crystal	space group	case	functional	remark	result
AlEt3 adsorbed on bare bixbyite In2O3(111)	-	0.56 intact molecules per nm²	RPBE-D3//r2SCAN+rVV10	not checked against measurements; counts from the monomer, though the vapour can be largely dimers; at best metastable, as a reacted form is lower in r2SCAN+rVV10	electronic adsorption energy ΔE_ads, exothermic negative -1.88 eV
amorphous oxide with a metal composition of In:Ga:Zn = 2:3:1	-	O atom (of a hydroxyl; neighbours In at 2.09 Å (which has 6 O), Ga at 2.15 Å (5 O), In at 2.29 Å (6 O); H at 0.978 Å; 0.98 Å from the defect) at interstitial H (charge +1; as a hydroxyl; nearest metals Ga at 2.5 Å, In at 2.6 Å, Ga at 2.7 Å, In at 2.9 Å and Ga at 2.9 Å)	DFT-r2SCAN	not checked against measurements; a learned potential made the glass; without the cell's charged background, about 0.2 eV higher per unit of positive charge; with the core hole its sign may differ	O 1s binding energy shift in the initial-state approximation, relative to the O mean in the pristine film 0.91 eV; initial-state oxygen 1s core-electron binding energy minus that of the same atom without the defect 0.61 eV
monoclinic hafnium(IV) oxide	-	copper–aluminum defect pair (Cuᵢ–Al_Hf), charge +1, spin 1/2, about C1 symmetry, nucleus: O with 1 Cu at 1.92 Å and 3 Hf at 2.12 to 2.18 Å, 1.92 Å from the atom with the most spin	DFT-HSE06	-	p contribution to the site's PAW-sphere spin magnetisation 0.063 electrons
amorphous gallium zinc oxide with an atomic Ga:Zn ratio of 5:1	-	O atom (bonded to 2 Ga and 2 Zn; 3.53 Å from the defect) at interstitial H (charge -1; as a hydroxyl; nearest metals Zn at 2.5 Å, Ga at 2.5 Å, Ga at 2.6 Å, Ga at 2.6 Å and Ga at 2.8 Å)	LAK on r2SCAN geometries	such values missed their lab check; a learned potential made the glass; metals trap two of the electrons	C_Q(¹⁷O) 1.80 MHz
vitreous GeS₂	-	reaction S-S + CH3OH → S-OCH3 + H-S of one molecule with one S-S bond, d(S–S) = 2.06 Å, site selected for a low-lying TS, attacked S (1 S + 1 Ge), leaving S (1 S + 1 Ge, at 93° to the bond)	PBE0-D3(BJ) on r2SCAN+rVV10 geometries	a learned potential made the glass	calculated zone-center band gap of the bare supercell before adding the molecule 3.00 eV; calculated HOMO–LUMO gap of the reactant-complex cell at Γ 3.01 eV; calculated HOMO–LUMO gap of the product cell at Γ 3.07 eV
Ga dangling bond (backed by two As and one O) with added SH near the interface of Al2O3 on Ga-terminated GaAs(001)	-	GaAs side, 0.7 Å from interface 1, i.e. the upper (001) face of GaAs with cation termination meeting Al₂O₃	DFT-HSE06	one site in one model; the site was built around H, so may be tight; a lower structure may be missing; the passivant also bonds to other atoms; not checked against measurements	passivation reaction energy (negative if exothermic) exchanging atoms with orthorhombic S8 and H2 molecules (Fermi level at mid-gap of GaAs) -0.79 eV; reaction energy for defect + H₂S → passivated defect + 1/2 H₂ (negative if exothermic), Fermi level at midgap of GaAs -0.36 eV
gaseous GeCl2(PMe3)	-	name: dichloro(trimethylphosphine)germanium	G0W0@ωB97X-D3(BJ)//ωB97X-D3(BJ)	not checked against measurements	E_B of occupied level 15 (numbered from the HOMO, degenerate levels grouped) 23.4 eV; E_B of occupied level 16 (numbered from the HOMO, degenerate levels grouped) 23.4 eV; E_B of occupied level 17 (numbered from the HOMO, degenerate levels grouped) 24.0 eV; E_B of occupied level 18 (numbered from the HOMO, degenerate levels grouped) 25.3 eV
gas-phase dissociative electron attachment e⁻ + As(NEtMe)2(OH) → As(NEtMe)2 + OH⁻	-	-	r2SCAN-D4//ωB97X-D3(BJ)	not checked against measurements	0 K thermochemical threshold energy 1.90 eV
amorphous oxide with a metal composition of In:Ga:Zn = 1:2:1	-	O atom (bonded to 1 In, 1 Ga and 1 Zn; 3.12 Å from the defect) at interstitial H (charge -1; as H on metal; nearest metals Ga at 1.6 Å, Ga at 2.7 Å, Zn at 2.7 Å, Zn at 3.0 Å and Zn at 3.3 Å)	DFT-r2SCAN	such values missed their lab check; a learned potential made the glass; usually not the lowest form at this charge	C_Q(¹⁷O) 4.93 MHz; asymmetry η_Q of the quadrupole coupling tensor 0.49
6-layer WSe₂ with the layer registry AbA/BcB/AbA/CaC/AbA/BcB	-	registry given bottom first, anions in caps	optB86b-vdW	not checked against measurements	V_2 − V_1 (mean electrostatic potential at each layer's atoms, layers numbered from the bottom) -39.2 mV; V_3 − V_2 (mean electrostatic potential at each layer's atoms, layers numbered from the bottom) 49.1 mV; V_4 − V_3 (mean electrostatic potential at each layer's atoms, layers numbered from the bottom) 49.6 mV; V_5 − V_4 (mean electrostatic potential at each layer's atoms, layers numbered from the bottom) -49.8 mV; V_6 − V_5 (mean electrostatic potential at each layer's atoms, layers numbered from the bottom) -58.6 mV
zinc-blende SiGe	F-43m	B on Si's site next to a vacancy of Si, an ordered alloy, net spin 1 μB at charge -2 and 0 μB at charge -3	DFT-r2SCAN	the spin is unsure; the same atoms are lower as another defect; the pair isn't bound at some charges; one charge would lose its carrier to a band; such values missed their lab check	0 K emission peak width (FWHM) for capture of a VBM hole by the -3 charge state 0.05 eV
NbB2	P6/mmm	H trapped at a vacancy of B, H next to 1 B	DFT-r2SCAN	the real crystal is probably full of vacancies, unlike this ideal one	H Bader charge -0.53 e; volume of the H atom's Bader basin 3.9 Å^3
SiH₂I₂* dissociation to SiHI₂* + H* on the (111) face of Si-terminated NiSi₂ carrying 1.7 PF₃ per nm²	-	lateral cell area: 1.15 nm²	harmonic transition-state theory on r2SCAN+rVV10//rev-vdW-DF2	the same calculation in rev-vdW-DF2 missed its lab check on clean surfaces' barriers; any barrier to entering the layer is left out	decadic logarithm of the reactive sticking coefficient at 300 °C in the absence of blocking by the layer -3.9
tetragonal P4mm PbZr₀.₅Ti₀.₅O₃(001) ferroelectric capacitor with V(001) electrodes under short-circuit boundary conditions	-	17 cation planes thick, ending in PbO, ordered alloy, bcc V strained to fit the film, single domain	PBEsol on r2SCAN+rVV10 geometries	the same calculation in r2SCAN+rVV10 missed its lab check; the electrode is strained by up to 5.3%; an interface reacted; includes any change in the interface's bonding	switching-induced shift of the electron injection barrier (P away from minus toward the electrode) 0.33 eV
Nb_2 cluster supported on a WS₂ monolayer	-	unreacted with the surface	rev-vdW-DF2	the same calculation in r2SCAN+rVV10 missed its lab check	heaped or upright form energy, taken relative to the flat-lying form 1.11 eV
single Cr atom adsorbed on clean AlN(10-10)	-	-	transition-state theory on r2SCAN+rVV10	this method missed its lab check on barriers; assumes that the spin changes freely along the path; the prefactor is assumed, and may be tenfold off	Γ_hop per path in the easiest direction at 25 °C 1.4e+09 s⁻¹; Γ_hop per path in the easiest direction at 100 °C 8e+09 s⁻¹; Γ_hop per path in the easiest direction at 250 °C 6e+10 s⁻¹; Γ_hop per path in the easiest direction at 400 °C 1.8e+11 s⁻¹
gallium monoarsenide (GaAs)	F-43m	Sb on As's site at the Ga core of the perfect 60° dislocation, Burgers vector 1/2⟨110⟩, line along ⟨110⟩, glide plane (111), core structure: glide set, with a 5/7 ring and a single period, one defect per 16.0 Å of line	DFT-r2SCAN	-	nearest-neighbor distance of Sb at the dislocation core, charge state 0 2.61 Å; q_Löwdin(Sb) at the dislocation core, defect charge q = 0 0.19 e; lowest-energy site to core center distance (q = 0) 3.3 Å; Voronoi excess volume, before segregation, of its most favourable core site at charge 0 15.2 %
solid C14H29BN2 (SMILES C#CB(N(C(C)C)C(C)C)N(C(C)C)C(C)C)	-	8-formula-unit primitive cell of the Pbca molecular solid	rev-vdW-DF2	-	crystal density 1.030 g/cm3; shortest unit-cell edge 7.718 Å; length of the second-longest crystallographic axis 17.650 Å; length of the longest crystallographic axis 22.372 Å
La on Ta's site in amorphous Ta40W35Si25	-	mean over sites	PBEsol on r2SCAN geometries	not checked against measurements; a learned potential made the glass; only 1 site gave a value; sites were chosen for an easy hop of the host's atom	impurity–vacancy binding energy with a neighboring V_Ta (positive values mean attraction) 1.74 eV
wurtzite beryllium monoxide	-	interstitial boron (Bᵢ), in the lowest-lying minimum on its diffusion path	DFT-HSE06	depends on the cell's size; not checked against measurements	relaxation volume in charge state +3 with the Fermi level at the valence band maximum 5.9 Å^3; relaxation volume at charge +3, Fermi level at the bottom of the conduction band 29.9 Å^3
amorphous indium zinc oxide with an atomic In:Zn ratio of 1:5	-	Zn atom (bonded to 4 O; 2.35 Å from the defect) at interstitial H (charge +1; as a hydroxyl; nearest metals Zn at 2.3 Å, Zn at 2.4 Å, Zn at 2.5 Å, Zn at 2.6 Å and Zn at 3.1 Å)	DFT-r2SCAN	not checked against measurements; a learned potential made the glass; without the cell's charged background, about 0.2 eV higher per unit of positive charge; with the core hole its sign may differ	Zn 1s binding energy shift in the initial-state approximation, relative to the Zn mean in the pristine film 0.16 eV; initial-state zinc 1s core-electron binding energy minus that of the same atom without the defect 0.06 eV
amorphous gallium zinc oxide with an atomic Ga:Zn ratio of 1:2	-	Ga atom (bonded to 4 O; 2.61 Å from the defect) at interstitial H (charge -1; as a hydroxyl; nearest metals Ga at 2.3 Å, Zn at 2.4 Å, Ga at 2.6 Å, Ga at 2.7 Å and Zn at 2.8 Å)	DFT-r2SCAN	not checked against measurements; a learned potential made the glass; it may ionize in a larger cell; metals trap two of the electrons, and in HSE06 such forms are almost never as stable as charge +1; without the cell's charged background, about 0.2 eV higher per unit of positive charge; with the core hole its sign may differ	Ga 1s binding energy shift in the initial-state approximation, relative to the Ga mean in the pristine film 0.40 eV; initial-state gallium 1s core-electron binding energy minus that of the same atom without the defect 0.10 eV
vitreous MgSiO₃	-	reaction Mg-O + H2 → Mg-H + H-O of one molecule with one Mg-O bond, one site picked for a low TS, d(Mg–O) = 2.01 Å, CN(attacked Mg) = 4 O, CN(leaving O) = 1 Si + 3 Mg, angles to the bond at O = 88°, 91°, 122°	PBE0-D3(BJ) on r2SCAN+rVV10 geometries	not checked against measurements; a learned potential made the glass; the search is unsure in glasses with a metal; includes a lasting rearrangement of the glass	energy of the pre-reaction complex relative to the gas-phase molecule and the bare glass 0.30 eV
Si₃H₈* → SiH₃SiH₂* + SiH₃* on tetragonal WSi₂(112) (Si-terminated) with 8.0 Cl/nm² preadsorbed	-	lateral cell area: 1.24 nm²	harmonic transition-state theory on optB88-vdW//rev-vdW-DF2	the same calculation in rev-vdW-DF2 missed its lab check on clean surfaces' barriers; the surface itself rearranges; the layer rearranges into a lower form than its reference; the layer has a lower arrangement that the search missed; counts from the reactant's rearranged layer; the top may be too high, as its layer is in a higher form than the reactant's; may include a further rebuilding of the surface	log10 of the forward rate constant in s⁻¹ at 200 °C -13.5; log10 of the forward rate constant in s⁻¹ at 300 °C -9.3; log10 of the forward rate constant in s⁻¹ at 400 °C -6.3
monolayer NbOF₂ in the NbOI₂ structure	-	second-lowest form kept from a search in a 2×1 cell, on the polar form's lattice, space group Pmm2	r2SCAN+rVV10	not checked against measurements; only roughly relaxed, and may have returned to the polar or another known form	ΔE relative to the polar phase 0.0 meV per 8-atom cell; magnitude of the potential step across it 0.00 V; distance between the top and bottom atomic planes 3.15 Å
α-quartz silicon(IV) oxide	-	magnesium–gallium defect pair (Mg_Si–Ga_Si), ground-state configuration in each charge state	DFT-r2SCAN	the pair may not be bound; its two charges lie on unlike sites or axes; not checked against measurements	transition level ε(-/2-) measured from the VBM 2.41 eV
β-trisilicon tetranitride	-	osmium at the silicon position (Os_Si), charge +2, spin 1, about Cs symmetry, nucleus: Si with 4 N at 1.70 to 1.78 Å, 2.96 Å from the atom with the most spin	r2SCAN on HSE06 geometries	the ground state is unsure; the isotropic part lacks core polarization	isotropic ²⁹Si hyperfine parameter A_iso -15.3 MHz; ²⁹Si anisotropic HFCC A_aniso (A∥ = A_iso + 2A_aniso) -1.44 MHz
Cu interstitial transport along the (0001) twin in WC-structured TaN	-	-	DFT-r2SCAN	not checked against measurements; a path might leave an antisite behind	migration barrier along the easiest direction, referenced to bulk -0.41 eV; migration barrier in the easiest direction minus the bulk's, plus the segregation energy -0.44 eV
amorphous indium zinc oxide with an atomic In:Zn ratio of 2:1	-	O atom (bonded to 2 In and 1 Zn; 2.88 Å from the defect) at an O vacancy holding one H (charge +1; as H on metal; the missing O was bonded to 3 In and 1 Zn; nearest metals In at 1.9 Å, In at 2.3 Å, In at 2.3 Å, Zn at 2.7 Å and In at 3.3 Å)	LAK on r2SCAN geometries	such values missed their lab check; a learned potential made the glass	C_Q(¹⁷O) 3.66 MHz
OsAl	Pm-3m	cobalt diffusing by the vacancy mechanism, Al-site substitutional–vacancy pair, vacancy also on the Al site	DFT-r2SCAN	not checked against measurements; an upper bound; activation energies built on it missed their lab check	activation energy for migration in three dimensions 4.03 eV; energy of the highest solute–vacancy exchange transition state above the lowest-energy solute–vacancy pair 1.93 eV
single Ru atom adsorbed on clean InP(110)	-	allowing chemical reaction with the surface	rev-vdW-DF2	the same calculation in r2SCAN+rVV10 missed its lab check; it reacts with the surface, and a lower structure may well be missing	adsorption energy relative to the isolated gas-phase atom (positive = exothermic) 5.79 eV
iridium (Ir)	Fm-3m	randomly distributed substitutional Hf on Ir sites, 12.0 for every 100 atomic sites of the perfect crystal	LDA on PBEsol geometries	-	g(E_F), electronic density of states per atom at the Fermi level 0.83 states/(eV atom)